DFT results

Q: What does r2SCAN give for Nb5Al3 (#140)?
A: The volume is 17 Å³/atom.

Q: What does MACE-MPA-0 (machine-learned potential) give for Lu6In2O (#225)?
A: The volume is 24 Å³/atom.

Task: estimate the CHGNet 0.3.0 (machine-learned potential) result for Ca2Rh (Fm-3m).
Answer: volume 28 Å³/atom

Task: estimate the SevenNet-l3i5 (machine-learned potential) result for Sr2PdIn2Sn4 (#139).
Answer: volume 28 Å³/atom

Task: estimate the PBEsol result for Na2LaYTe3S (#6).
Answer: volume 30 Å³/atom

Task: estimate the r2SCAN result for HfTiInN (#164).
Answer: volume 16 Å³/atom

Task: estimate the r2SCAN result for Be3ZnTe3S (#160).
Answer: volume 22 Å³/atom

Q: What does PET-OMat-S (machine-learned potential) give for Ca2MgNi2 (#71)?
A: The volume is 21 Å³/atom.

Q: What does HSE06 give for Cd2Zn3SSe4 (#5)?
A: The volume is 25 Å³/atom.

Task: estimate the r2SCAN result for PdPb4 (#68).
Answer: volume 28 Å³/atom

Q: What does SevenNet-0 (machine-learned potential) give for Mn2FeAl3 (#123)?
A: The volume is 12 Å³/atom.

Q: What does HSE06 give for La2AlGaO6 (P21/c)?
A: The volume is 11 Å³/atom.

Q: What does MACE-MPA-0 (machine-learned potential) give for RbHg2AlTe4 (#23)?
A: The volume is 40 Å³/atom.

Q: What does HSEsol give for Y2GaSn2 (#12)?
A: The volume is 25 Å³/atom.

Task: estimate the PET-OMat-S (machine-learned potential) result for Ag2Cu3 (#166).
Answer: volume 14 Å³/atom

Q: What does r2SCAN+D3(BJ) give for BiIn2Sb3Te9 (#8)?
A: The volume is 33 Å³/atom.

Q: What does PET-OMAD-S (machine-learned potential) give for Na2LaSbTe4 (P2/m)?
A: The volume is 32 Å³/atom.

Q: What does r2SCAN give for PdAg8 (I4/mmm)?
A: The volume is 17 Å³/atom.

Q: What does r2SCAN give for FeCu2Pt2Pd4 (#44)?
A: The volume is 14 Å³/atom.

Task: estimate the PBEsol result for TaCo6Si6 (#191).
Answer: volume 11 Å³/atom

Task: estimate the PET-OMat-S (machine-learned potential) result for Ta3Ir4Al (#123).
Answer: volume 16 Å³/atom

Q: What does PBEsol give for Co3Ni2O8 (C2/m)?
A: The volume is 9 Å³/atom.

Q: What does r2SCAN give for LiScTiRuO6 (#4)?
A: The volume is 10 Å³/atom.

Q: What does r2SCAN give for Ti4Cu5Ag7 (#215)?
A: The volume is 15 Å³/atom.

Q: What does r2SCAN give for Cd3Zn2Se3Te2 (#8)?
A: The volume is 29 Å³/atom.

Task: estimate the EAM (force field) result for Pd2Pt5Au3Ag (#8).
Answer: volume 15 Å³/atom

Task: estimate the WC result for cubic perovskite strontium ferrate(IV).
Answer: volume 11 Å³/atom

Task: estimate the r2SCAN result for TaRuSi (#62).
Answer: volume 15 Å³/atom

Q: What does SevenNet-0 (machine-learned potential) give for Rb2SrSnTe4 (#121)?
A: The volume is 40 Å³/atom.

Q: What does SevenNet-l3i5 (machine-learned potential) give for GdCuO2 (#166)?
A: The volume is 16 Å³/atom.

Q: What does PBEsol give for Ti6CoSe2 (#189)?
A: The volume is 15 Å³/atom.

Task: estimate the PBEsol result for CoNiAl6 (#160).
Answer: volume 14 Å³/atom